Simulation summary

Compound & System & Functional & Remark & Thermochemical threshold energy at 0 K [eV] \\
\hline
the gas-phase dissociative electron attachment e⁻ + MoHF2 → MoF2 + H⁻ & - & r2SCAN-D4//ωB97X-D3(BJ) & not checked against measurements & 1.97 \\
gas-phase dissociative electron attachment e⁻ + EtOH → OEt⁻ + H & parent molecule: ethanol & ωB97M-V//ωB97X-D3(BJ) & not checked against measurements & 2.77 \\
the gas-phase dissociative electron attachment e⁻ + TiCl2Br → TiCl2 + Br⁻ & - & PBE0-D3(BJ)//ωB97X-D3(BJ) & not checked against measurements & 0.55 \\
gas-phase dissociative electron attachment e⁻ + MoCl5(NHMe2) → MoCl4(NHMe2) + Cl⁻ & - & ωB97M-V//ωB97X-D3(BJ) & not checked against measurements & -1.99 \\
gas-phase dissociative ionization e⁻ + SiMe3(NH2) → SiMe2(NH2) + CH3⁺ + 2 e⁻ & - & B2GP-PLYP-D3(BJ)//ωB97X-D3(BJ) & not checked against measurements & 13.57 \\
polar dissociation of an isolated IrCl(CO)$_{3}$ molecule to Ir(CO)$_{3}$⁺ and Cl⁻ by electron impact & - & B2GP-PLYP-D3(BJ)//ωB97X-D3(BJ) & not checked against measurements & 8.22 \\
SiHClBr⁺ formation from gas-phase SiHClBr$_{2}$ (e⁻ + SiHClBr$_{2}$ → SiHClBr⁺ + Br + 2e⁻) & - & ωB97M-V//ωB97X-D3(BJ) & not checked against measurements & 11.52 \\
gas-phase dissociative electron attachment e⁻ + SiH3(SMe) → SiH3 + SMe⁻ & - & ωB97M-V//ωB97X-D3(BJ) & not checked against measurements & 1.81 \\
gas-phase dissociative ionization e⁻ + SiPhCl2 → SiCl2⁺ + Ph + 2 e⁻ & - & r2SCAN-D4//ωB97X-D3(BJ) & not checked against measurements & 11.88 \\
gas-phase dissociative electron attachment e⁻ + RuCpH(CO)2 → RuCp(CO)2 + H⁻ & - & PBE0-D3(BJ)//ωB97X-D3(BJ) & not checked against measurements & 2.48 \\
the gas-phase dissociative ionization e⁻ + ZnHEt → ZnEt⁺ + H + 2 e⁻ & - & CCSD(T)//ωB97X-D3(BJ) & not checked against measurements & 10.30 \\
gas-phase dissociative electron attachment e⁻ + Ru(allyl)Br → RuBr + allyl⁻ & - & CCSD(T)//ωB97X-D3(BJ) & not checked against measurements & 2.79 \\
gas-phase dissociative ionization e⁻ + PH2(OiPr) → PH(OiPr)⁺ + H + 2 e⁻ & - & r2SCAN-D4//ωB97X-D3(BJ) & not checked against measurements & 10.81 \\
the gas-phase dissociative electron attachment e⁻ + Ru(MeCp)2 → Ru(MeCp) + MeCp⁻ & - & r2SCAN-D4//ωB97X-D3(BJ) & not checked against measurements & 4.29 \\
gas-phase ion-pair formation e⁻ + ZnEt2(thf) → ZnEt(thf)⁺ + C2H5⁻ + e⁻ & thf: tetrahydrofuran & r2SCAN-D4//ωB97X-D3(BJ) & not checked against measurements & 8.01 \\
reaction SiF$_{3}$(NCO)(g) + e⁻ → SiF$_{3}$⁺(g) + NCO⁻(g) + e⁻ & - & r2SCAN-D4//ωB97X-D3(BJ) & not checked against measurements & 11.17 \\
gas-phase electron-impact dissociative ionization RuOF4 + e⁻ → O⁺ + RuF4 + 2e⁻ & - & CCSD(T)//ωB97X-D3(BJ) & not checked against measurements; some of this molecule's thresholds have a large triples correction & 17.04 \\
gas-phase dissociative electron attachment e⁻ + SnMe3(tBu) → SnMe2(tBu)⁻ + CH3 & - & PBE0-D3(BJ)//ωB97X-D3(BJ) & not checked against measurements & 1.30 \\
ZnBr⁺ formation from gas-phase ZnFBr (e⁻ + ZnFBr → ZnBr⁺ + F + 2e⁻) & - & ωB97M-V//ωB97X-D3(BJ) & not checked against measurements & 13.77 \\
gas-phase reaction e + PbS → Pb⁺ + S + 2e & - & ωB97M-V//ωB97X-D3(BJ) & not checked against measurements & 10.65 \\
gas-phase negative ion formation via e⁻ + ZnFBr → ZnBr⁻ + F & - & CCSD(T)//ωB97X-D3(BJ) & not checked against measurements & 3.02 \\
gas-phase electron-impact dissociative ionization RuCl(OH) + e⁻ → OH⁺ + RuCl + 2e⁻ & - & PBE0-D3(BJ)//ωB97X-D3(BJ) & not checked against measurements & 16.70 \\
gas-phase dissociative ionization e⁻ + SnCpMe3 → SnMe3 + Cp⁺ + 2 e⁻ & - & r2SCAN-D4//ωB97X-D3(BJ) & not checked against measurements & 10.46 \\
the gas-phase dissociative electron attachment e⁻ + GaMe2(PH3) → GaMe(PH3)⁻ + CH3 & - & B2GP-PLYP-D3(BJ)//ωB97X-D3(BJ) & not checked against measurements; a structure keeps a stray imaginary mode & 1.63 \\
the gas-phase dissociative ionization e⁻ + CFCl2I → CCl2I + F⁺ + 2 e⁻ & - & PBE0-D3(BJ)//ωB97X-D3(BJ) & - & 21.67 \\
gas-phase ion-pair formation e⁻ + SnMe3(OCH2CF3) → SnMe3⁺ + OCH2CF3⁻ + e⁻ & - & r2SCAN-D4//ωB97X-D3(BJ) & not checked against measurements & 7.56 \\
electron-impact ion-pair formation of Cd⁺ and Br⁻ from gas-phase CdBr & - & PBE0-D3(BJ)//ωB97X-D3(BJ) & not checked against measurements & 7.11 \\
gas-phase dissociative electron attachment e⁻ + MoCp2(NH2)2 → MoCp2(NH2) + NH2⁻ & - & ωB97M-V//ωB97X-D3(BJ) & not checked against measurements & 1.31 \\
polar dissociation of an isolated ZrFCl$_{3}$ molecule to ZrCl$_{3}$⁺ and F⁻ by electron impact & - & PBE0-D3(BJ)//ωB97X-D3(BJ) & not checked against measurements & 10.96 \\
gas-phase ion-pair formation e⁻ + InMe(NMe2) → InMe⁺ + NMe2⁻ + e⁻ & - & B2GP-PLYP-D3(BJ)//ωB97X-D3(BJ) & not checked against measurements & 7.92 \\
gas-phase ion-pair formation e⁻ + InMe2(OH) → InMe(OH)⁺ + CH3⁻ + e⁻ & - & PBE0-D3(BJ)//ωB97X-D3(BJ) & not checked against measurements & 9.26 \\
the gas-phase dissociative electron attachment e⁻ + GeMe3(OtBu) → GeMe3 + OtBu⁻ & - & B2GP-PLYP-D3(BJ)//ωB97X-D3(BJ) & not checked against measurements & 2.28 \\